| Formula | Symmetry | System | Theory | Computed band gap [eV] |
|---|---|---|---|---|
| WCu3 | P63/mmc | in the unit cell of WIr3 | HSE06 | 0.00 |
| NaLiMgSe2 | I-4m2 | - | SCAN0 | 3.87 |